DFT results

loss of one H atom from adsorbed CHCH2NH2 to the Co/Si-terminated CoSi2(110) surface, leaving CCH2NH2* and H* | rev-vdW-DF2 (remark: not checked against measurements) | reaction energy with each species adsorbed separately: 0.77 eV
the reaction CHCHCHCHCHCH* → 2 CHCHCH* on Ir(100) | rev-vdW-DF2 (remark: not checked against measurements) | reaction energy with each species adsorbed separately: -0.35 eV
otherwise H-covered Ge(110), reaction Cl* + H* → HCl(g) (recombinative desorption) at two top atoms that face each other across a trough (Ge-Cl and Ge-H), 1.36 nm² cell | rev-vdW-DF2//r2SCAN+rVV10 (remark: not checked against measurements) | reaction energy with products at infinite separation: 2.17 eV
adsorbed AlH3I → adsorbed AlH2I + adsorbed H on θ-CuAl2(101) with Al/Cu termination | optB88-vdW//rev-vdW-DF2 (remark: this method puts whole depositions too far uphill) | reaction energy with each species adsorbed separately: -0.29 eV
the reaction ZrCpCl3* + Al(CH3)2* → ZrCpCl2* + Al(CH3)2Cl* on Al-terminated D023-ZrAl3(110) | r2SCAN+rVV10//rev-vdW-DF2 (remark: this method puts whole depositions too far uphill) | reaction energy with each species adsorbed separately: -0.56 eV
the reaction RuCl2(CO)3* + H* → RuCl(CO)3* + HCl* on Al/Ru-terminated RuAl(110) | optB88-vdW//rev-vdW-DF2 (remark: this method puts whole depositions too far uphill) | reaction energy with each species adsorbed separately: 0.93 eV
α-cristobalite SiO2(101) surface with 4.9 NH2 groups per nm², etch step (*O)3SiF + HCl(g) → (*O)2SiClF + *OH (HCl breaking the Si-O back bond), 1.63 nm² surface cell | HSE06-D3(BJ)//r2SCAN+rVV10 with a ωB97M-V cluster correction (remark: not checked against measurements; the surface is metastable, as it has a lower form) | reaction energy ΔEr (product relative to isolated reactants): 0.69 eV
loss of one H atom from adsorbed CH2CCH2 to the surface, forming CH2CCH* and H*, on Al-terminated NiAl(100) | rev-vdW-DF2 (remark: not checked against measurements) | reaction energy with each species adsorbed separately: -0.18 eV
elementary step SiHCl3* → SiHCl2* + Cl* on the Si termination of tetragonal MoSi2(112) at 5.6 nm⁻² I precoverage, surface cell area 1.24 nm² | optB88-vdW//rev-vdW-DF2 (remark: not checked against measurements; the surface itself rearranges; the layer rearranges into a higher form than its reference, and a lower one may exist; the search may have missed a lower arrangement of the layer) | reaction energy with each species adsorbed separately: 0.55 eV
dissociation of adsorbed CH3CH2OH into adsorbed CH2CH2OH and H on Mo(110) at an EtCp precoverage of 2.3 nm⁻², surface cell area 1.75 nm² | r2SCAN+rVV10//rev-vdW-DF2 (remark: not checked against measurements) | reaction energy with each species adsorbed separately: -0.45 eV
CH3OH* → CH3O* + H*, Ru(10-15), 2.4 Me-amd nm⁻² precoverage, 1.69 nm² cell, Me-amd: N,N'-dimethylacetamidinate | r2SCAN+rVV10//rev-vdW-DF2 (remark: not checked against measurements) | reaction energy with each species adsorbed separately: -0.71 eV
surface reaction SiCl3_ads → SiCl2_ads + Cl_ads on single-crystal Rh(100) | RPBE//rev-vdW-DF2 (remark: not checked against measurements) | reaction energy with each species adsorbed separately: -0.75 eV